Q: What does N12 give for Mg3GeN [Pm-3m]?
A: The volume is 14.8 Å³/atom.

Task: estimate the LDA result for CaPbSO6 [P312].
Answer: energy of formation -1.68 eV/atom

Task: estimate the LDA result for WPt2S2Se4 [P3m1] (remark: doubtful: it relaxed to a cell whose proportions differ from the given one's by over 8%).
Answer: energy of formation -0.39 eV/atom

Task: estimate the rVV10 result for HfZrS2Te2 [P-3m1] (+1.5% biaxial strain in the (0001) plane) (remark: doubtful).
Answer: energy relative to the unstrained cell 4.398 meV/atom

Q: What does PBEsol give for Mn4Zn3GaSi4 [Amm2]?
A: The net moment is 0.62 μB/atom.

Task: estimate the LDA+SOC result for ZrPtGe [F-43m].
Answer: mean electron mass 1.14 m_e

Q: What does PBEsol give for LaAuSe2 [C2/m]?
A: The volume is 28.8 Å³/atom.

Q: What does PBEsol give for zinc silicon nitride [R-3m]?
A: The computed smallest direct gap is 2.808 eV.

Task: estimate the HSE06 result for KInO2 [R-3m].
Answer: computed band gap 3.73 eV

Task: estimate the PBEsol result for Cu4TiTe4 [I-42m] (+0.75% uniaxial strain along [110]) (remark: without LO-TO splitting).
Answer: top optical phonon 282 cm-1

Task: estimate the HSE06 result for FeNi2MgN [P4/mmm].
Answer: computed band gap 0.00 eV

Q: What does PBEsol give for zinc metavanadate [C2] (+0.75% biaxial strain in the (100) plane)?
A: The energy relative to the unstrained cell is 0.679 meV/atom and the mean in-plane stress, positive in tension is 1.095 GPa.

Q: What does r2SCAN give for elpasolite Cs2NaLuF6?
A: The lowest optical phonon at the zone centre (negative if imaginary) is 73.16 cm⁻¹, the mean electronic relative permittivity is 2.247, the long-wavelength refractive index (mean over directions) is 1.499 and the birefringence (extraordinary less ordinary index) is 0.000.

Q: What does MACE-MPA-0 (machine-learned potential) give for Nb4Ir4Ga2BiSb [I-4]?
A: The energy of formation is -0.36 eV/atom.

Task: estimate the HSE06 result for YRuIr [Imma] (-3% biaxial strain in the (001) plane).
Answer: density of states within about 0.2 eV of the Fermi level 0.661 states/eV per atom, energy relative to the unstrained cell 19.35 meV/atom and mean in-plane stress, positive in tension -6.322 GPa

Q: What does vdW-DF-C09 give for ordered ZrS1.25Se0.75 [Pm] (remark: doubtful: it includes the strain energy of another functional's geometry)?
A: The energy of formation is -1.68 eV/atom.